DFT results

* B20 RuSi, As_{Si} defect: DFT-HSE06 (remark: a further charge may be stable; this method missed its lab check) highest stable charge state 1 e, minimum stable charge state 0.00 e
* polar orthorhombic ZrO₂, Ge_{Zr} defect: r²SCAN with HSE06 band edges (remark: the carriers may be the host's own; a charge may not be stable) highest stable charge state 2 e